DFT results

| Formula | Symmetry | Case | Theory | Computed VBM–CBM gap [eV] |
|---|---|---|---|---|
| NbWMo2C2 | P21 | (001) surface, 12.1 Å film | DFT-r2SCAN | 0.00 |
| MoRu3Al2 (110) | P4/mmm | 4.2 Å thick film | HSEsol | 0.00 |
| IrF4 (100) | Fdd2 | 7.0 Å thick film | DFT-HSE06 | 0.55 |
| CaY2Se4 (110) | Imma | 14.5 Å thick film | DFT-HSE06 | 2.37 |